DFT results

* HfSn3O8 (space group Pmmm), at 4.5 GPa: DFT (PBE) (remark: doubtful) hole mass (harmonic mean over directions) 1.777 m_e